First-principles data

Crystal & Space group & System & Functional & Remark & Result \\
\hline
Nb3Mo2Ru & - & (010) film, about 14 Å thick ({110} on the underlying cubic axes), with Pt for the outermost Ru & HSE06 hybrid DFT & doubtful & electronic density of states near the Fermi level (within about 0.2 eV) 0.540 states/eV per atom \\
CaLa2Ir & - & (11-20) film, about 8 Å thick (on the ordered crystal's own axes), with Sr for the outermost Ca & DFT (PBEsol) & - & average nearest-neighbor distance 3.038 Å; distance between the outermost atomic planes 6.253 Å; nearest-neighbour separation between a substitutional atom and the host film 4.019 Å \\
TaNbVO6 & Cm & - & LDA+U & - & magnetic moment per atom 0.33 Bohr magnetons per atom \\
orthorhombic calcium zirconate & - & K_Zr, 1 in 8 & DFT (PBEsol) & - & computed widest DOS gap near the Fermi level EF 3.228 eV; computed E_LUMO − E_HOMO 0.381 eV \\
CsH6AsC2Se2 & C2/c & Ge_As, 1 in 4 & GW (G₀W₀@r²SCAN) & doubtful & computed widest DOS gap near the Fermi level EF 2.825 eV \\
Hf2MnRh (1 1 0) & P4/mmm & 8.9 Å film & optB88-vdW & - & E_vac − EF 3.95 eV \\
Ti3Mo3Ge2Si (10-10) & P-62m & 12.0 Å film & r²SCAN+SOC & - & electronic density of states near the Fermi level (within about 0.2 eV) 0.712 states/eV per atom \\
SrPd2Sb2 & P4/nmm & (100) surface, 13.9 Å film & optB88-vdW & - & electronic density of states near the Fermi level (within about 0.2 eV) 0.476 states/eV per atom \\
Hf4TiN4 (0 0 1) & I4/m & 9.0 Å film & WC & - & electronic density of states near the Fermi level (within about 0.2 eV) 0.406 states/eV per atom \\
IrPdGe2 (1 0 0) & Pmn21 & 10.9 Å film & DFT-LDA & doubtful: it includes the strain energy of another functional's geometry & surface energy per unit area 1.80 J m⁻² \\
FeCoPt2 (1 0 0) & I4/mmm & 3.8 Å film & SevenNet-l3i5 (machine-learned potential) & - & surface energy per unit area 1.59 J m⁻² \\
Zr2RuZn & P4/mmm & - & HSE06 hybrid DFT & - & electronic density of states near the Fermi level (within about 0.4 eV) 0.307 states/eV per atom \\